DFT (r2SCAN) predicts that Ca2Rh4InGe3 in P-4m2, No. 115 has a volume per atom of 18.5 Å³/atom.

DFT (r2SCAN) gives CaNb2Ir2 in I4/mmm, No. 139 a volume per atom of 20.6 Å³/atom.

DFT (r2SCAN) predicts that NiCu9Au2 in P-1 has a volume per atom of 12.4 Å³/atom.

r²SCAN+rVV10 predicts that C10H13Cl3N4Ni in Cc has a volume per atom of 10.8 Å³/atom.

DFT (r2SCAN) gives Ti4In2CN in P-3m1, No. 164 a volume per atom of 14.7 Å³/atom.

DFT (r2SCAN) predicts that Nb2PdAl in P4/mmm, No. 123 has a volume per atom of 16.3 Å³/atom.

DFT (r2SCAN) predicts that Ta5Ru6Sn in P2/m, No. 10 has a volume per atom of 15.8 Å³/atom.

DFT (r2SCAN) gives RbCoNp2S4 in Cmcm, No. 63 a volume per atom of 24.5 Å³/atom.

DFT (r2SCAN) gives ZrPd2Pt5 in I4/mmm a volume per atom of 15.7 Å³/atom.

r²SCAN+rVV10 predicts that CsK2AlAs2 in Ibam has a volume per atom of 33.3 Å³/atom.

r²SCAN+U gives SrCuZn2F8 in Cmmm, No. 65 a volume per atom of 13.3 Å³/atom.

r²SCAN+rVV10 predicts that C18H15CrNO3 in P-1, No. 2 has a volume per atom of 9.9 Å³/atom.

DFT (r2SCAN) predicts that Ca2N2I in C2/c, No. 15 has a volume per atom of 20.2 Å³/atom.

DFT (r2SCAN) predicts that MgRuPtAl in F-43m, No. 216 has a volume per atom of 14.1 Å³/atom.

DFT (r2SCAN) gives SrPdO3 in Cmcm, No. 63 a volume per atom of 12.3 Å³/atom.

DFT (r2SCAN) predicts that HfZrFeSi2 in C2/m has a volume per atom of 16.0 Å³/atom.

r²SCAN+rVV10 predicts that C16H12O3 in P21, No. 4 has a volume per atom of 9.2 Å³/atom.

DFT (r2SCAN) predicts that Mg11Rh2 in I-43m, No. 217 has a volume per atom of 19.3 Å³/atom.

r²SCAN+U predicts that LiCuPtO4 in Imma, No. 74 has a volume per atom of 11.0 Å³/atom.

DFT (r2SCAN) predicts that LiScUS4 in Imma, No. 74 has a volume per atom of 23.4 Å³/atom.

r²SCAN+rVV10 predicts that Rb2Pd3Se4 in Fmmm has a volume per atom of 26.3 Å³/atom.

r²SCAN+rVV10 predicts that Tl3Pu2SbSe6 in C2/m, No. 12 has a volume per atom of 29.4 Å³/atom.

DFT (r2SCAN) predicts that Sc2Zn3In3 in Pmmm, No. 47 has a volume per atom of 19.3 Å³/atom.

r²SCAN+U gives Ca2CoNpO6 in P21/c, No. 14 a volume per atom of 12.7 Å³/atom.